Simulation summary

formula  symmetry  method  remark  ΔE_mix vs. P4/mbm Ta₂MoGa₂ and P4/mbm Ta₂MoZn₂ [meV per atom]
orthorhombic GaMo₂Ta₄Zn₃  Amm2  r²SCAN  doubtful: the cell and its end members may not have kept one structure  -25.63